Computed values

When tetragonal HfNbPd (space group P4/nmm) is calculated with PET-OMat-S (machine-learned potential), the lowest optical phonon frequency at Γ (imaginary shown as negative) is 52.39 cm⁻¹.

We ran DFT-PBEsol on orthorhombic Cs₂Pd₃Se₄ (space group Fmmm) and found that its G_VRH is 8.97 GPa, its VRH Young's modulus is 23.35 GPa, its Poisson's ratio (Voigt–Reuss–Hill average) is 0.301, its polycrystalline longitudinal sound velocity is 2.318 km s⁻¹ and its transverse elastic wave velocity in the polycrystal is 1.236 km s⁻¹.

We ran DFT-PBEsol on trigonal PbCdSnS₃ (space group P3m1) ((0001) biaxial strain, ε = +0.75%) and found that its calculated band gap is 0.33 eV.

We ran rVV10 on Hf5Zn (space group P-62m) (remark: doubtful: it includes the strain energy of another functional's geometry) and found that its E_form is 0.03 eV atom⁻¹.